Calculated properties

Compound; System; Method; Result
gas-phase ligand-exchange reaction NbH₂F₃ + BH₃ → NbH₃F₂ + BH₂F; -; ωB97X-D3(BJ); "Nb-F distance (reacting bond in the first reactant) 1.86 Å; Nb-F Mayer bond order (reacting bond in the first reactant) 0.97; Hirshfeld charge on the Nb in the first reactant 0.95 e; B-H distance (reacting bond in the second reactant) 1.20 Å; B-H Mayer bond order (reacting bond in the second reactant) 0.98; Hirshfeld charge on the B in the second reactant 0.18 e"
reactant-side complex (gas-phase protolysis, Nb(NH₂)₂F₃ + NH₃ → Nb(NH₂)₃F₂ + HF); S = 0; ωB97X-D3(BJ); "Nb-F distance (bond that the reaction breaks) 1.93 Å; Nb-F Mayer bond order (bond that the reaction breaks) 0.82; H-N distance (bond that the reaction breaks) 1.02 Å; H-N Mayer bond order (bond that the reaction breaks) 0.96; Nb-N distance (bond that the reaction forms) 2.38 Å; Nb-N Mayer bond order (bond that the reaction forms) 0.36"
NbF₄I + HI → NbF₃I₂ + HF TS (protolysis, gas phase); singlet-state reaction; ωB97X-D3(BJ); "Nb-F distance (breaking bond) 2.06 Å; Nb-F Mayer bond order (breaking bond) 0.53; H-I distance (breaking bond) 1.82 Å; H-I Mayer bond order (breaking bond) 0.58; Nb-I distance (forming bond) 2.96 Å; Nb-I Mayer bond order (forming bond) 0.59"